According to PBEsol ΔSCF on r²SCAN+rVV10 geometries, a surface O atom (bonded to 2 Si, and to Mg of the adsorbate; 0.5 Å below the adsorbate-free surface's top heavy atom) beside intact adsorbed MgCp2 on dried amorphous SiO2, with strained, exposed Si and 1.4 free OH per nm² (coverage 0.69 per nm²) (remark: its lab check passed, but had no case like this; one small patch, and a learned potential made the glass; the surface is metastable, as it has a lower form; partly dissociated, with a bond stretched by over 18%; at best metastable, as a reacted form is lower) has an O 1s binding energy (referenced to the vacuum level of the adsorbate-free surface, calibrated to one measured line) of 537.34 eV and an O 1s relative binding energy (substrate line set to zero) of -0.84 eV.

According to PBEsol ΔSCF on r²SCAN+rVV10 geometries, a surface O atom (bonded to 2 Al; 4.8 Å below the adsorbate-free surface's top heavy atom) beside the adsorbed product of the step O-H* + InMe3 → O-InMe2* + CH4 on amorphous Al<sub>2</sub>O<sub>3</sub> bearing 7.2 OH groups per square nanometer (at a coverage of 0.90/nm²) (remark: its lab check passed, but had no case like this; one small patch, and a learned potential made the glass; the surface is metastable, as it has a lower form; the product may have lower forms) has an O 1s binding energy (referenced to the vacuum level of the adsorbate-free surface, calibrated to one measured line) of 534.76 eV and an O 1s relative binding energy (substrate line set to zero) of -1.28 eV.

At the HSE06 ΔSCF on r²SCAN+rVV10 geometries level, an O atom (bonded to C and Hf; one of 2 alike) of intact adsorbed Hf(OtBu)4 on hydroxylated monoclinic HfO2(-111), with 2.3 terminal OH and 2.3 bridging OH per nm² (coverage 0.57 per nm²) (remark: its lab check passed, but had no case like this) shows an O 1s binding energy (referenced to the vacuum level of the adsorbate-free surface, calibrated to one measured line) of 535.41 eV and an O 1s relative binding energy (substrate line set to zero) of 0.22 eV.

According to HSE06 ΔSCF on r²SCAN+rVV10 geometries, a surface O atom (bonded to 2 H and Zn; donating an H bond to O; 0.6 Å above the adsorbate-free surface's top heavy atom) beside intact adsorbed BCl3 on hydroxylated (0001) surface of wurtzite ZnO with 5.6 bridging OH groups per nm² (at a coverage of 0.92/nm²) (remark: its lab check passed, but had no case like this; the slab has an unscreened polarization field; the slab's own field lowers the top's lines by roughly 0.2 eV against the substrate's; at best metastable, as a reacted form is lower; a bond of the surface opens) has an O 1s binding energy (referenced to the vacuum level of the adsorbate-free surface, calibrated to one measured line) of 536.13 eV and an O 1s relative binding energy (substrate line set to zero) of 3.01 eV.

According to r²SCAN ΔSCF on r²SCAN+rVV10 geometries, an O atom (in O2Ru; bonded to Ru, and to 2 Si of the surface) of reacted RuO4 (split into ORu (on Si) and 3 × O (on Si)) on NH<sub>2</sub>/H-terminated Si(100)-(2×1) (one of each per dimer, all NH<sub>2</sub> on the same side of the dimer row) (at a coverage of 0.85/nm²) (remark: its lab check passed, but had no case like this; other products may be lower) has an O 1s binding energy (referenced to the vacuum level of the adsorbate-free surface, calibrated to one measured line) of 535.70 eV.